First-principles data

Q: What does r²SCAN+D3(BJ) give for AlGa3O6 (space group R3) (+3% biaxial strain in the (0001) plane, other dimensions held)?
A: The electron effective mass is 0.25 m_0.